Task: estimate the DFT-PBEsol result for zircon-type lutetium arsenate.
Answer: elastic constant C33 338.8 GPa, elastic constant C44 69.11 GPa, Poisson's ratio (Hill average) 0.309, longitudinal speed of sound in a polycrystal 5.813 km/s, transverse speed of sound in a polycrystal 3.058 km/s and elastic Debye temperature 436.8 K

Q: What does DFT-PBEsol give for NaBiS2 in R-3m?
A: The elastic constant C33 is 59.61 GPa, the elastic constant C44 is 25.27 GPa, the Poisson's ratio (Hill average) is 0.250, the longitudinal speed of sound in a polycrystal is 3.877 km/s, the transverse speed of sound in a polycrystal is 2.238 km/s and the elastic Debye temperature is 258.4 K.

Q: What does DFT (LDA) give for NaYS2 in R-3m?
A: The elastic constant C33 is 74.59 GPa, the elastic constant C44 is 30.55 GPa, the Poisson's ratio (Hill average) is 0.234, the longitudinal speed of sound in a polycrystal is 5.391 km/s, the transverse speed of sound in a polycrystal is 3.175 km/s and the elastic Debye temperature is 378.5 K.

Task: estimate the PBE+D3(BJ) result for wurtzite cadmium sulfide in P6_3mc.
Answer: elastic constant C33 89.43 GPa, elastic constant C44 13.49 GPa, Poisson's ratio (Hill average) 0.376, longitudinal speed of sound in a polycrystal 4.088 km/s, transverse speed of sound in a polycrystal 1.824 km/s and elastic Debye temperature 207.8 K
Experimentally, it has a C33 of 93.8 GPa (hexagonal, single crystal, constant electric field), a C44 of 14.8 GPa (wurtzite), a Poisson's ratio of 0.38 (hexagonal, 293 K, polycrystal average from single-crystal data), a longitudinal speed of sound of 4.5 km/s (300 K), a transverse speed of sound of 1.79 km/s and a Debye temperature of 215 K (hexagonal).